{"formula": "InGaZnO₄ in a low-density amorphous state at 5.24 g/cm³", "case": "H atom (neighbours In at 1.80 Å (which has 5 O); nearest O at 2.61 and 2.66 Å) at interstitial H (charge -1; as H on metal; nearest metals In at 1.8 Å, Zn at 2.7 Å, Zn at 2.7 Å, Ga at 2.9 Å and Ga at 3.3 Å)", "xc": "HSE06 on r²SCAN geometries", "remark": "such values missed their lab check, which had only other elements; a learned potential made the glass; usually not the lowest form at this charge", "quadrupole coupling C_Q of ²H [MHz]": 0.048, "field-gradient asymmetry η": 0.03}